formula  symmetry  system  theory  remark  result
amorphous phase of GeS2  -  reaction S-S + HCl → S-Cl + H-S of one molecule with one S-S bond, lowest of all such bonds tested  rev-vdW-DF2 on r2SCAN+rVV10 geometries  barely checked against measurements; a learned potential made the glass; probably about 0.2 eV too low, to judge by coupled cluster on molecules; the molecule may have easier ways to react; a higher saddle may lie on the way  energy of the activated complex relative to the free gas and the bare glass 0.93 eV
additional F atom in a-Cu50Ta50  -  in one cell, at the highest saddle of the easiest endless path, with nearby atoms Ta 2.12, Ta 2.17, Cu 2.27, Cu 2.32, Ta 2.34, Ta 2.66, Ta 2.72 Å away  r²SCAN  a learned potential made the glass  imaginary local-mode frequency of F with the host fixed, lowest of three 133 cm^-1; rigid-host ν_vib(F) for the middle of the three modes 273 cm^-1; wavenumber of the highest of three localised fluorine modes in a rigid host 380 cm^-1
Al2O3 on As-terminated In0.5Ga0.5As(001)  -  O atom (bonded to 2 Al at 1.69 to 1.70 Å with an angle of 137°; 3.1 Å from the defect's centre; 1.4 Å into the amorphous Al2O3 from the interface) at an O vacancy (charge 0; 1.0 Å into the amorphous Al2O3 from the interface) in a stack  PBEsol ΔSCF on HSE06 geometries  atoms' shifts narrowly missed their lab check; one small model of the interface; the alloy is an ordered stand-in; includes a wider rearrangement of the stack  O 1s binding energy shift relative to the average inside the defect-free amorphous Al2O3 -2.00 eV; initial-state component of the O 1s binding-energy shift, referenced to the average peak position inside the pristine a-Al2O3 -1.52 eV; screening contribution to the O 1s binding-energy shift with respect to the average inside the a-Al2O3 without the defect -0.48 eV
Si0.5Ge0.5(100)-(2×1) slab with every dimer atom bonded to a single F  -  etch step F2(g) → F (on a further Ge) + F (on its neighbour Ge and a further Ge), with the surface's Ge-Ge parted (the first reaction of F2 near the Si-Ge back bond of (*Ge)2SiF2; once the site has reacted with 1 F2), near the site: one Ge atom starts bonded to Si at 2.37, Ge at 2.43, Ge at 2.44, Ge at 2.44 Å, 1.22 nm² cell  rev-vdW-DF2//r2SCAN+rVV10  not checked against measurements; one random arrangement of the alloy  reactant adsorption energy before reaction (negative means binding) -0.14 eV; product energy with respect to the separated reactants -4.48 eV
vacant Al site near the boundary between Al2O3 and Al0.25Ga0.75N(0001)  -  0.8-Å depth in Al0.25Ga0.75N relative to interface 1, (0001) (Ga-polar) Al0.25Ga0.75N face adjoining Al2O3, bonded to 3 N plus 1 O atoms  r²SCAN  one site in one model; the same calculation in HSE06 missed its lab check  effective correlation energy U_eff at charge state -2 0.56 eV
a-InGaO (In:Ga = 1:2)  -  O atom (bonded to 2 Ga at 1.76 to 1.77 Å), defect-free, melt-quenched sample 7  HSE06 on r2SCAN geometries  such values missed their lab check; a learned potential made the glass  ¹⁷O quadrupolar coupling constant C_Q -7.25 MHz
gaseous SiCl(OMe)3  -  name: chlorotrimethoxysilane  binary-encounter-Bethe (BEB) theory on G0W0 levels//ωB97X-D3(BJ)  this method missed its lab check  maximum total EI cross section 19.8 Å²
single Ar atom on free-standing single-layer 1H-WSe2 with a monovacancy in the upper Se plane  -  -  transition-state theory on r2SCAN+rVV10  not checked against measurements; bonds of the sheet break open; new bonds form within the sheet; rough, by a factor of ten or more; no tunnelling  log10(rate/s⁻¹) for single-pore barrier crossing from the gas (p = 1 bar, T = 25 °C) -145.8; log10 of the permeation rate prefactor (s⁻¹ per pore, from the gas phase at 1 bar, 25 °C) 5.5; log10(rate/s⁻¹) for single-pore barrier crossing from the gas (p = 1 bar, T = 400 °C) -61.3; log10 of the permeation rate prefactor (s⁻¹ per pore, from the gas phase at 1 bar, 400 °C) 5.7
carbon dangling bond back-bonded to three silicon atoms near the interface of SiO2 on the polar basal faces of 4H-SiC (model #3)  -  0.7 Å into the 4H-SiC from interface 2, the C face, (000-1), of 4H-SiC against SiO2, total charge +1, reaction: C-H → bare C + H in a nearby bond  HSE06 + transition-state theory with a kT/h prefactor  one path at one site in one model; the bonds that change differ from those named; the products have a lower arrangement; this method missed its lab check  log10 of the backward rate constant in s⁻¹, including ZPE correction, at 125 °C 4.7; log10 of the backward rate constant in s⁻¹, including ZPE correction, at 400 °C 8.3
complexation equilibrium [Mg(H2O)6]²⁺ + Br⁻ ⇌ [MgBr(H2O)5]⁺ + H2O in water  -  -  ωB97M-V/SMD//B3LYP-D4 with no outer waters  this method missed its lab check; the method's mean absolute error on like measurements is 9.3 log units  log K for binding at 25 °C 2.5; ΔG° of reaction at 25 °C -14.5 kJ mol⁻¹
a single Ge adatom on monolayer 1T-PtS2  -  -  HSE06//r2SCAN+rVV10  the same calculation in r2SCAN+rVV10 missed its lab check on barriers  lowest hopping diffusion barrier 0.087 eV
gaseous FeH(CO)  -  name: carbonylhydridoiron  binary-encounter-Bethe (BEB) theory on G0W0 levels//ωB97X-D3(BJ)  not checked against measurements  electron-impact total ionization cross section (TICS) at 70 eV 7.61 Å²; electron-impact total ionization cross section (TICS) at 100 eV 7.71 Å²; electron-impact total ionization cross section (TICS) at 200 eV 6.71 Å²; electron-impact total ionization cross section (TICS) at 500 eV 4.35 Å²; electron-impact total ionization cross section (TICS) at 1000 eV 2.77 Å²
cleavage of the Ti–O bond by aqueous OH⁻ in the Ti(OH)2F-OTi(OH)3 cluster model of TiO2  -  3 additional explicit water molecules, 1 M etchant, hydrolysis  PBE0-D3(BJ)/SMD//B3LYP-D4  this method missed its lab check; the metal has fewer neighbors than in many solids, so may react far more easily than its film; the metal may hold too few waters; ωB97M-V's barriers on metals are below measured ones; forms with a further bridge, which can be much lower, were left out  Gibbs free energy of activation ΔG‡ at 25 °C for the greatest climb from the reactants or any previously reached minimum 26.3 kJ mol⁻¹; lg(k/s⁻¹) per bond from Eyring theory at 25 °C and c(etchant) = 1 mol/L 8.2
alpha-aluminum oxide  R-3c  Al-site C next to Al-site Ga, charge +2, C1 symmetry, local vibrational mode: the highest of 3  r²SCAN  its lab check passed, but had no case like this; a nearby empty level may soften the modes too much  change in harmonic wavenumber when the defect's carbon-12 atom is replaced by carbon-13 -41.4 cm^-1; Δω_harm (¹⁶O → ¹⁸O at an O site 1.29 Å from the defect C) -11.8 cm^-1
Si2N2O  Cmc21  C on N's site next to O on N's site, charge +1, spin 1/2, about C1 symmetry, nucleus: O with 2 Si at 1.62 Å, 2.82 Å from the atom with the most spin  r2SCAN on HSE06 geometries  in a test radical the isotropic part was over 25% off the all-electron value  ¹⁷O A_iso -5.88 MHz; axial component of the ¹⁷O hyperfine tensor, (A∥ − A_iso)/2 -3.99 MHz
otherwise clean InN(10-10)  -  reaction H2(g) + CH3* → H* + CH4(g) (exchange with a surface group; the molecule's H atom bonds to the surface group's C atom, and the rest of the molecule stays on the surface) at a surface In atom, a neighbouring N bears H, 1.61 nm² cell  RPBE//r2SCAN+rVV10  not checked against measurements  activation energy with respect to the adsorbed reactant 1.18 eV; E_TS relative to separated reactants 1.24 eV; reverse reaction barrier relative to the adsorbed product state 1.20 eV; overall activation energy, largest rise from any state to a later one, with desorption included 1.24 eV